Computed values

| Formula | System | Method | Remark | Result |
|---|---|---|---|---|
| a free-standing (001) film of 6 cation layers cut from tetragonal (P42/nmc) HfO2 | indexed on a 3.6 × 3.6 × 5.2 Å cell, with 4 H2O taken up on each face per 25 Å² cell | r2SCAN+rVV10 | not checked against measurements; it may have no barrier to the lower form; only metastable | spacing between cation layers 1 and 2 (counted from the surface, mean of both faces) 2.572 Å; spacing between cation layers 2 and 3 (counted from the surface, mean of both faces) 2.577 Å; spacing between cation layers 3 and 4 (counted from the surface, mean of both faces) 2.577 Å |
| freestanding (001)-oriented rutile TiO₂ (P42/mnm) film 10 cation layers thick | 2×2 lateral supercell (A = 84 Å²), top and bottom surfaces each carrying 8 HF | r2SCAN+rVV10 | not checked against measurements; sensitive to the arrangement of H | spacing between cation layers 1 and 2 (counted from the face with the higher vacuum level) 1.499 Å; spacing between cation layers 2 and 3 (counted from the face with the higher vacuum level) 1.451 Å; spacing between cation layers 3 and 4 (counted from the face with the higher vacuum level) 1.506 Å; spacing between cation layers 4 and 5 (counted from the face with the higher vacuum level) 1.449 Å; spacing between cation layers 5 and 6 (counted from the face with the higher vacuum level) 1.502 Å; spacing between cation layers 6 and 7 (counted from the face with the higher vacuum level) 1.448 Å |